We ran PBEsol on a V_Th× center in ThSiS (I4/mmm, no. 139) (30-site supercell, all Δμ = 0 relative to the elemental phases) (remark: doubtful) and found that its ΔE_f is 5.27 eV.
When a neutral Co-on-Al antisite in B2 CoAl (Pm-3m) (32-atom cell, Al-rich) is calculated with PBEsol, the ΔE_f is 3.30 eV.